First-principles data

According to r²SCAN+rVV10, kurnakovite (MgB3O3(OH)5·5H2O) has a H–O nearest-neighbor distance of 0.97 Å, a B–O nearest-neighbor distance of 1.36 Å and a Mg–O nearest-neighbor distance of 2.01 Å.

According to DFT-r2SCAN, LaIrAs2 in Cmcm (remark: metallic, and in good metals electrons carry most of the heat) has a ratio of bulk to shear moduli (K/G) of 2.44, a v_l of 4.36 km/s, a shear sound velocity of 2.24 km/s, a mean acoustic wave velocity of 2.51 km/s, a characteristic Debye temperature Θ of 271 K and a minimum lattice thermal conductivity κ_min of 0.65 W/mK.